[rev-vdW-DF2//r²SCAN+rVV10] clean Al(110) surface after uptake of 2.2 S atoms/nm², 0.90 nm² cell (remark: r2SCAN+rVV10 missed its lab check on level shifts): work function = 4.40 eV, Δφ vs. the unmodified surface = 0.14 eV
[HSE06 hybrid DFT] Ge dangling bond back-bonded to three Ge atoms near the GeO2/Ge(001) interface (model 2), 0.0 Å into the Ge from interface 2 (remark: one site in one model; one charge is only metastable; this method failed its lab check on Si and SiC): E − E_v of Ge for the vertical +1 → 0 transition = 0.05 eV, E_relax after vertical transition (+1 → 0) = 0.42 eV, ΔQ = (Σ m_i ΔR_i²)^½ between charge states +1 and 0 = 7.7 amu^½ Å
[r²SCAN+rVV10 with HSE06 band edges] 2H-MoS2 [#194], O at the S position (O_S): stable dopant charge state q (the only one) = 0.00 e
[PBE0-D3(BJ)//ωB97X-D3(BJ)] gas-phase dissociative ionization e⁻ + Hf(NMe2)3 → Hf(NMe2)2 + NMe2⁺ + 2 e⁻ (remark: not checked against measurements; a ground state's spin is unsure; the ion is taken intact, though it has a lower isomer): thermochemical reaction threshold ΔE(0 K) = 12.44 eV
[transition-state theory on HSE06-D3(BJ)//r²SCAN+rVV10] amorphous SiO2 with 4.1 OH per nm², reaction C4H11O3Si* + H* → Si(nBu)(OH)3 at a full inhibitor layer of butyltrihydroxysilane (bound by Si(nBu)(OH)3 + H* → SiC4H11O2* + H2O; 2.8 per nm²), 1.45 nm² cell (remark: r2SCAN+rVV10 missed its lab check on layers' densities and losses; a higher saddle may lie on the way; one patch of a glass that a learned potential made; the saddle covers only part of the step; the slab has a lower form): log10 of the net rate per site in s⁻¹ at 150 °C, ignoring competing reactions = -15.1, log10 of the net rate per site in s⁻¹ at 250 °C, ignoring competing reactions = -8.2, log10 of the net rate per site in s⁻¹ at 350 °C, ignoring competing reactions = -3.6, log10 of the net rate per site in s⁻¹ at 450 °C, ignoring competing reactions = -0.3
[LDA on rescaled PBEsol geometries] AlNi [#221], (5 5 -1) surface plane, unreconstructed, vicinal to (110), lowest-energy edge termination in PBEsol at midway chemical potentials, whose least coordinated atom is Al with 7 neighbours, with 0.5 more Al atoms per period than the crystal and its terraces would have (remark: not checked against measurements): work function Φ = 4.84 eV
[binary-encounter-Bethe (BEB) theory on Hartree-Fock orbitals with an ωB97M-V threshold] gaseous Ru(chd), name: (1,3-cyclohexadiene)ruthenium (remark: not checked against measurements; Hartree-Fock's electronic state may differ from DFT's): total electron impact ionisation cross-section at 8 eV = 0.543 Å², total electron impact ionisation cross-section at 10 eV = 1.65 Å², total electron impact ionisation cross-section at 12 eV = 3.20 Å², total electron impact ionisation cross-section at 15 eV = 5.93 Å², total electron impact ionisation cross-section at 20 eV = 10.5 Å², total electron impact ionisation cross-section at 30 eV = 16.8 Å²
[transition-state theory on RPBE//r²SCAN+rVV10] bare Ir(111), reaction Br* + H* → HBr (ligand's removal by adsorbed hydrogen; following HBr → Br* + H*), 1.02 nm² cell (remark: not checked against measurements; the products lie above the transition state): common logarithm of the reaction rate constant over the barrier (s⁻¹) at T = 100 °C = -2.3, common logarithm of the reaction rate constant over the barrier (s⁻¹) at T = 200 °C = 1.1, common logarithm of the reaction rate constant over the barrier (s⁻¹) at T = 300 °C = 3.3, common logarithm of the reaction rate constant over the barrier (s⁻¹) at T = 400 °C = 4.8
[ωB97X-D3(BJ)] gas-phase ligand exchange TiCpCl3 + Al(CH3)3 → Ti(CH3)CpCl2 + Al(CH3)2Cl: S(TS) − ΣS(isolated starting reactants) at 298 K and 1 bar for step 1 of 2 on the singlet path = -215.1 J/(mol K), zero-point vibrational energy (ZPVE) of the transition state relative to the separated reactants for singlet step 1 of 2 = 8.4 kJ/mol
[optB88-vdW//rev-vdW-DF2] Ru(PF3)5 (g) + 15 CH3CH2OH (g) = Ru (s) + 15 CH3CHO (g) + 5 PH3 (g) + 15 HF (g) (remark: this method missed its lab check, putting depositions too far uphill): reaction energy (electronic) = 22.61 eV, Δ_rG at 200 °C, p_i = 1 bar for every gas = 5.53 eV, Δ_rG at 300 °C, p_i = 1 bar for every gas = 2.61 eV, Δ_rG at 400 °C, p_i = 1 bar for every gas = -0.33 eV
[DFT (PBEsol)] the Al adatom on Al-terminated A15 Mo3Al(110), ideal cut, lowest-energy termination (remark: the same calculation in r2SCAN missed its lab check on pure metals' adatoms; this ideal face wouldn't be stable in equilibrium): migration barrier parallel to [001] = 0.84 eV, migration barrier perpendicular to [001] = 1.34 eV
[r2SCAN meta-GGA] CoSi2 [#225], free-standing (100) slab, 1.24 nm thick,, 9 atomic layers, both faces Si-terminated, with 7.1 Cl atoms/nm² adsorbed in an ordered layer on the top face: geometry-optimised interlayer separation (layers 1 and 2 from the top) = 1.245 Å, geometry-optimised interlayer separation (layers 2 and 3 from the top) = 1.388 Å, geometry-optimised interlayer separation (layers 3 and 4 from the top) = 1.316 Å
[r²SCAN-D4/SMD//B3LYP-D4] aqueous cleavage of the Ga-O bond of [Ga(OH)3-OSi(OH)3]⁻ (a cluster model of a silicate of Ga) by acid hydrolysis with H3O⁺, 3 further explicit waters, etchant at 1 mol/L, hydrolysis (remark: this method missed its lab check; includes the metal's uptake of water; the metal may hold too few waters; forms with a further bridge, which can be much lower, were left out): ΔG(separated reactants → reactant complex) at 25 °C = -31.1 kJ/mol, G(TS) − ΣG(isolated reactants) for Ga–O bond cleavage at 25 °C = 2.1 kJ/mol, relative Gibbs energy of the post-reaction complex (25 °C, separated reactants as zero) = -14.8 kJ/mol
[transition-state theory on HSE06-D3(BJ)//r²SCAN+rVV10] amorphous HfO2 with 6.7 OH/nm², reaction O-H* + SnCl4 → O-SnCl3* + HCl, 1.19 nm² cell, gas at 10 Pa (remark: r2SCAN+rVV10 missed its lab check on sticking probabilities; a lower path may exist; one patch of a glass that a learned potential made; the saddle may be that of another motion): Arrhenius activation energy of the reaction from the adsorbed state at 250 °C = 1.48 eV, log10(k/s⁻¹) from the adsorbed state at 250 °C = -0.6, log10 of the backward rate constant (s⁻¹) at 250 °C = 12.6, log10 of the fraction of impinging molecules that react at 250 °C = 0.0
[r²SCAN+rVV10//rev-vdW-DF2] reaction 3 Mo(PF3)6(g) + SiCl4(g) + 2 H2(g) → Mo3Si(s) + 18 PF3(g) + 4 HCl(g) (remark: this method missed its lab check, putting depositions too far uphill): reaction energy (electronic) = 14.89 eV, Δ_rG at 200 °C, p_i = 1 bar for every gas = 0.92 eV, Δ_rG at 300 °C, p_i = 1 bar for every gas = -1.72 eV, Δ_rG at 400 °C, p_i = 1 bar for every gas = -4.31 eV
[r²SCAN+rVV10//rev-vdW-DF2] the reaction Rh(CH3)(CO)2* + H* → Rh(CO)2* + CH4* on Rh(111) (remark: the same calculation in rev-vdW-DF2 missed its lab check; the slab's lower magnetic state isn't used): barrier height from the separately adsorbed reactants = 1.19 eV
[r²SCAN+rVV10] Hf0.5Zr0.5O2 (polar orthorhombic Pca2₁) doped with Ga on 6.25% of the cation sublattice and charge-balanced by vacancies on 1.56% of O sites, (001) film at 0% biaxial strain, one quasi-random Hf15Zr15Ga2O63 cell, lowest unconstrained path found for polarization reversal in 32 formula units: V_TS per cation = 33.43 Å3, theoretical band gap E_g (at the transition state) = 4.03 eV
[r²SCAN-D4//PBE0-D3(BJ)] gas-phase reaction PdF2 → PdF + F (remark: not checked against measurements; spin-orbit coupling is treated only roughly; a ground state's spin is unsure): bond dissociation energy at 298 K (as an enthalpy) = 334.4 kJ/mol
[r²SCAN + Boltzmann transport with a constant relaxation time] Rh2YSi [#194], r2SCAN structure (remark: this method missed its lab check on Hall coefficients for a constant mean free path; a component's sign depends on the scattering that is assumed; so anisotropic that a polycrystal's value can lie far from the mean): weak-field ordinary Hall coefficient at 295 K with the magnetic field along the a axis = 5.67 ×10⁻¹⁰ m³/C, low-field ordinary R_H (295 K, H ∥ c) = 10.5 ×10⁻¹⁰ m³/C, directional mean of the ordinary Hall coefficient for ω_cτ ≪ 1 at 295 K (R_H < 0 for electrons) = 7.27 ×10⁻¹⁰ m³/C
[transition-state theory on optB88-vdW//r²SCAN+rVV10] bare TiN(100) surface, reaction MoCl5 → MoCl4* + Cl* at a full inhibitor layer of CF3COOH (bound by CF3COOH → C2O2F3* + ½ H2; 5.6 per nm²), less one molecule per cell,, 1.78 nm² cell, gas at 10 Pa (remark: not checked against measurements; the product can fall back, so it assumes a further step that takes 1 s; with estimated vibrations): log10 of the net rate per site in s⁻¹ at 250 °C, ignoring competing reactions = -3.2, log10 of the net rate per site in s⁻¹ at 400 °C, ignoring competing reactions = -5.8, log10 of the net rate per site in s⁻¹ at 550 °C, ignoring competing reactions = -7.4
[transition-state theory on rev-vdW-DF2//r²SCAN+rVV10] bare Cu(111), reaction [C5H4N]* + Ru(EtCp)2 → EtCp* + [C5H4N]Ru(EtCp)* (Ru(EtCp)2 = bis(ethylcyclopentadienyl)ruthenium) at a full inhibitor layer of pyridine (bound by pyridine → C5H4N* + ½ H2; 4.7 per nm²), less one molecule per cell,, 1.48 nm² cell, gas at 10 Pa (remark: not checked against measurements; from a constrained structure, not a true saddle; the final products' energy is unknown; with estimated vibrations): log10 of the net rate per site in s⁻¹ at 150 °C, ignoring competing reactions = -49.4, log10 of the net rate per site in s⁻¹ at 250 °C, ignoring competing reactions = -40.1, log10 of the net rate per site in s⁻¹ at 350 °C, ignoring competing reactions = -33.7
[r²SCAN on r²SCAN+rVV10 geometries] Si4O5N2 with an amorphous structure, one Ar atom, at one cell's lowest site, centred 3.15 Å from the nearest atom of the undisturbed glass, closest contact Ar to O 3.17 Å (remark: not checked against measurements; a learned potential made the glass): binding energy of the dissolved species in the host (free gas as zero, negative if bound) = -0.05 eV
[rev-vdW-DF2] Ni/Si-terminated NiSi(111) with one Ni atom 4.0 Å below the surface replaced by F, axes b < a < c, F relaxes off the site (remark: this method missed its lab check on pure metals): energy to replace nickel with fluorine, using ferromagnetic solid nickel and gas-phase HF minus ½ H2 as reservoirs = 3.05 eV
[ωB97M-V//ωB97X-D3(BJ)] gaseous ZrFCl, name: chlorofluorozirconium (remark: a ground state's spin is unsure): energy change of the anion on relaxation from the neutral geometry = -0.12 eV